First-principles data

Task: estimate the r2SCAN meta-GGA result for a (0001) slab of akimotoite (magnesium metasilicate) (R-3, rhombohedral) (d_slab = 13.7 Å).
Answer: surface energy 1.3 J/m2

Q: What does DFT (PBE) give for a neutral Ga self-interstitial (Ga_i) in niobium gallium carbide MAX phase (P6_3/mmc, hexagonal) (32-atom supercell, elemental reference states) (remark: doubtful: it includes the strain energy of another functional's geometry)?
A: The formation energy is 2.0 eV.

Q: What does r²SCAN+D4 give for a neutral H interstitial defect (H_i) in ordered BaI0.25Cl1.75 (Pm, monoclinic) (24-atom supercell, elemental reference states) (remark: doubtful: it includes the strain energy of another functional's geometry)?
A: The formation energy is 2.4 eV.

Q: What does DFT (PBE) give for potassium silver antimonide (K2AgSb) (Cmcm, orthorhombic)?
A: The static dielectric constant is 13.